Calculated properties

| crystal | space group | system | method | remark | result | expt. |
|---|---|---|---|---|---|---|
| Sr2Ca2MgAg | P-1 | - | r2SCAN | doubtful: the cell and its end members may not have kept one structure | alloy formation enthalpy from the C2/m parent compounds SrCaAg and SrCaMg 14.34 meV per atom | - |
| Ni2AuCu8 | - | film with its surfaces parallel to the (001) planes, about 11 Å thick (on the ordered crystal's own axes), with Li for the outermost Cu | HSE06 | - | electronic density of states near the Fermi level (within about 0.2 eV) 0.281 states/eV per atom | - |
| GdCuIn | P-62m | (10-10) surface, 12.8 Å film | PBEsol | - | γ_surf 1.40 J m-2 | - |
| In3GaSe4 | Pm-3m | - | HSE06 | - | calculated VBM–CBM gap 0.00 eV | - |
| ordered TiIn0.8Ga0.2 | P4/mmm | - | PBEsol | - | volume per atom 17.7 Å³ per atom | - |
| RuNi3Si8 | Fmmm | Ga incorporated on the Si sublattice (Ga_{Si}), 1 in 16 | PBEsol | - | electronic density of states near the Fermi level (within about 0.4 eV) 0.263 states/eV per atom | - |
| Hf2Si | I4/mcm | - | N12 | - | electronic density of states near the Fermi level (within about 0.4 eV) 0.497 states/eV per atom | - |
| TaNbC2 | P4/nmm | neutral Ta vacancy, 32-atom cell | r2SCAN | - | mean outward displacement of first-shell atoms from the defect site 0.043 angstrom; maximum change in position of a host atom 0.098 angstrom | - |
| Pb4SnTe5 | I4/mmm | - | HSE06 | - | calculated VBM–CBM gap 0.89 eV | Pb0.8Sn0.2Te (alloy, Fm-3m): band gap 0.21 eV (300 K, p-type, near-surface region, from extrapolation of capacitance curve, electrolyte capacitance-voltage) |
| Ag3Au2In | P1 | - | SevenNet-l3i5 (machine-learned potential) | - | enthalpy of formation -0.10 eV per atom | - |
| zinc-blende InP | - | Er substituting for In, 1 in 16 | PBEsol | - | cell parameter a 5.902 angstrom; average distance from the impurity site to the 4 nearest atoms 2.674 angstrom; per-atom volume change ΔV/V_0 1.233 % | - |
| GdPt2Si2 | P4/nmm | Co incorporated on the Pt sublattice (Co_{Pt}) (5-fold site), 25% Co | PBEsol | - | cell parameter a 4.060 angstrom; unit-cell edge length c 9.823 angstrom; average distance from the impurity site to the 5 nearest atoms 2.267 angstrom; per-atom volume change ΔV/V_0 -4.976 % | - |